DFT results

Task: estimate the r2SCAN result for Al10Si2O19 (Pm, No. 6) (remark: signs depend on the cell's orientation).
Answer: e31 -0.02 C m⁻², e32 -0.11 C m⁻², e33 0.38 C m⁻² and e35 -0.29 C m⁻²

Q: What does r2SCAN give for CsIO3 (R3m, No. 160) (T/K = 300)?
A: The phonon frequency at 50% of cumulative κ_lat (grain size 100 nm) is 45 1/cm and the phonon frequency at 90% of cumulative κ_lat (grain size 100 nm) is 154 1/cm.

Task: estimate the r2SCAN result for Ag2Ga2SeS3 (C2, No. 5).
Answer: pressure shift rate of the highest-frequency vibrational mode 7.7 cm-1/GPa, −∂ln ν/∂ln V for the topmost phonon mode 1.42, lowest Grüneisen parameter among modes from 50 cm-1 upward 0.61 and bulk modulus (K) 65 GPa

Q: What does r2SCAN+SOC give for Cd2TeSe (R3m) (remark: The undoped crystal's own electrons and holes change the coefficient by 10 μV/K or more up to 10¹⁸ per cm³ at 600 K and up to 10¹⁹ at 900 K, and the second set's often at heavier doping and lower temperature too. Those values, of which some even have their sign reversed, hang on the gap, and on giving electrons and holes the same relaxation time. r2SCAN usually makes a gap too narrow. HSE06 gives these bands a gap of 0.77 eV)?
A: The thermopower S (undoped, a direction, 300 K) is -252 μV/K, the thermopower S (undoped, a direction, 600 K) is -156 μV/K, the thermopower S (undoped, a direction, 900 K) is -118 μV/K, the intrinsic Scc(300 K) is -746 μV/K, the intrinsic Scc(600 K) is -418 μV/K and the intrinsic Scc(900 K) is -307 μV/K.

Task: estimate the r2SCAN and r2SCAN+rVV10 result for ZnScInSe3 (Cmcm).
Answer: clamped-ion dielectric permittivity ε(∞) 9.27, refractive index (RI) 3.04, birefringence 0.039, reflectance R (hν < Eg) 0.256, αe 25.3 Å³ per formula unit and frequency of the highest polar LO mode 285 1/cm

Q: What does r2SCAN+U give for orthorhombic HoCrO3?
A: The RMS atomic displacement (Ho, a axis, 298 K) is 0.057 Å, the rms vibrational amplitude of Ho in the b direction at 298 K is 0.064 Å, the Ho c-axis RMS displacement at 298 K is 0.063 Å, the RMS atomic displacement (Cr, a axis, 298 K) is 0.052 Å, the rms vibrational amplitude of Cr in the b direction at 298 K is 0.052 Å and the Cr c-axis RMS displacement at 298 K is 0.053 Å.

Task: estimate the r2SCAN+SOC result for free holes in LaScO2S (P4mm, No. 99).
Answer: maximum power factor per unit relaxation time (PF/τ) at room temperature 8.7 ×10¹⁰ W/(m K² s), maximum power factor per unit relaxation time (PF/τ) at 600 K 25 ×10¹⁰ W/(m K² s) and maximum power factor per unit relaxation time (PF/τ) at 900 K 40 ×10¹⁰ W/(m K² s)

Q: What does r2SCAN+SOC give for B1 BaTe?
A: The 900 K intrinsic carrier concentration is 2.4e+15 cm^-3.